{"compound": "barium gold gallium antimonide (Ba2Au4Ga3Sb)", "space_group": "No. 115", "system": "substitutional arsenic impurity at the antimony site, 1 out of 4", "method": "r2SCAN meta-GGA", "lattice parameter a [angstrom]": 4.777, "lattice constant c [angstrom]": 10.38, "⟨d⟩ from the doped site to its 4 NNs [angstrom]": 2.732, "atomic volume change ΔΩ/Ω0 [%]": -0.791}
{"compound": "double perovskite Ca2FeO6Os", "space_group": "No. 14", "system": "(010) surface, film thickness 8.3 Å", "method": "PET-OMat-S (machine-learned potential)", "specific surface energy [J/m2]": 1.18}
{"compound": "lanthanum silver tin germanide (La3Ag4Sn2Ge2)", "space_group": "No. 12", "system": "(110) surface, film thickness 6.5 Å", "method": "HSEsol", "calculated energy gap [eV]": 0.00}
{"compound": "Cs3Au2I", "space_group": "C2/c", "method": "DFT (PBEsol)", "calculated energy gap [eV]": 2.83}
{"compound": "mercury zinc selenide (HgZn2Se3)", "space_group": "No. 9", "system": "(010) surface, film thickness 12.3 Å", "method": "DFT (PBEsol)", "IP [eV]": 5.52}
{"compound": "niobium boride (Nb3B2)", "space_group": "No. 127", "method": "DFT-LDA", "D(E) averaged from about 0.4 eV below to about 0.4 eV above EF [states/eV per atom]": 0.317}
{"compound": "C3Ge8Si5", "space_group": "No. 8", "system": "neutral vacant carbon site (site 1 of 3), 48-site supercell, all Δμ = 0 relative to the elemental phases", "method": "r²SCAN+rVV10", "formation energy E_f [eV]": -0.47}
{"compound": "lead oxide (Pb3O4)", "space_group": "No. 55", "system": "substitutional magnesium impurity at the lead site (site 1 of 2), 1 out of 12", "method": "HSE06 hybrid DFT", "remark": "doubtful: it includes the strain energy of another functional's geometry", "substitution energy [eV]": -0.41}